orthorhombic VHfCo₄Si₄ (Cmmm, no. 65) by RPBE (remark: doubtful) → volume 13 Å³/atom
ScPb2NbO6 (Pmm2) by MACE-MPA-0 (machine-learned potential) (remark: without LO-TO splitting) → highest zone-center phonon frequency 708 cm-1
Zn2Cr2SiO7 (P-421m) by r²SCAN → net magnetic moment 0.0 μB/atom
NbMnN (I-4m2), on the lattice of VMnN by r²SCAN → density of states within about 0.2 eV of the Fermi level 0.407 states/eV per atom, spin polarisation near the Fermi level 23.19 %, largest spin moment on one atom 2.317 μB
cubic perovskite NiKF₃ by PBE → largest spin moment on one atom 1.540 μB; vs measured: ordered moment = 1.9 μB (perovskite, for Ni, neutron diffraction)
SnGeS₂, 2D form by HSE06@PBE → calculated smallest direct gap 2.037 eV
Co₆Nb₇ μ phase, +1.5% (0001) biaxial strain by PBEsol → density of states within about 0.4 eV of the Fermi level 1.127 states/eV per atom
trigonal GaBAs₂ (P3m1, no. 156), same cell size and shape as GaBP₂ by PBEsol → bulk modulus 157 GPa
monoclinic Al₃In₅P₄As₄ (Cm, no. 8) by r²SCAN → mean electron effective mass 0.10 m_e
Si5C3Ge2 (Imm2), at 3 GPa by LDA → lattice constant a 3.074 Å, lattice constant b 3.570 Å, lattice constant c 25.28 Å, density 3.851 g/cm³, mean distance to the nearest neighbour 1.995 Å, shortest distance from C to its first shell of neighbours 1.840 Å
cubic ZrHfBa₂O₆ (Fm-3m, no. 225), -3% (001) biaxial strain by RPBE → mean electron effective mass 0.47 m_e
orthorhombic ScBN₂ (Pmmn, no. 59) by SevenNet-l3i5 (machine-learned potential) → volume 10 Å³/atom